Mn(N2H4)(SO4) (Pccn) by r2SCAN => electron mass (along a) 24 m_e, electron mass (along c) 37 m_e, electron mass (along b) 40 m_e
orthorhombic Ca2ScGaTe5 (Cmc21) by r2SCAN+rVV10 => electron mass (along a) 0.19 m_e, electron mass (along c) 0.30 m_e, electron mass (along b) 4.8 m_e
trigonal TlSnAsF6 (P3) by r2SCAN+rVV10 => electron mass (in the ab plane) 6.6 m_e, electron mass (along c) 0.42 m_e
monoclinic KCd2AlF8 (P2/m) by r2SCAN => electron mass (along b) 0.52 m_e, electron mass (at 3° from [101]) 0.56 m_e, electron mass (at 3° from [10−1]) 0.62 m_e